DFT results

With DFT-PBEsol, we obtain for In$_2$Sc$_3$N$_5$ (Immm, No. 71) a density of 6.137 g/cm³, a mean distance to the nearest neighbour of 2.246 Å, a lattice constant a of 3.229 Å, a lattice constant b of 4.553 Å, a lattice constant c of 16.00 Å and a mean distance from the In site to its 6 nearest neighbours of 2.305 Å. Calculations on FeSe (P6$_3$/mmc, No. 194) with DFT (LDA) yield a density of states within about 0.2 eV of the Fermi level of 1.143 states/eV per atom, a mean Fermi velocity of 2.529 10⁵ m/s, a spin polarisation near the Fermi level of -39.76 % and a largest spin moment on one atom of 1.765 μB.